Compound & Case & Method & Remark & Result \\
\hline
aluminum impurity at the CSL Σ9 (114)[1$\bar{1}$0] symmetric tilt boundary in fcc rhodium & 1 solute atom per 1.23 nm² & r²SCAN & not checked against measurements; the host has moments that may be an artifact; the fracture surfaces are metastable & surface binding energy of the solute relative to a substitutional site in bulk Rh, negative for binding, at the most stable site on either fracture surface -0.45 eV \\
Cu at the Rh(111)/TiN(111) coincidence interface with N-terminated TiN & interfacial solute density of one atom per 1.00 nm², 16:13 surface cells in coincidence at 13.9°, TiN side strained by -0.4% and -0.4% & r²SCAN & not checked against measurements; an idealized interface, with no sites tried inside the TiN; the host has moments that may be an artifact & solute segregation energy to the free TiN fracture surface relative to a substitutional site in bulk Rh (negative if bound) -0.34 eV \\